DFT results

1. Fe3Nb2Sn2 [R3m, no. 160]: MACE-MPA-0 (machine-learned potential) formation energy -0.11 eV atom⁻¹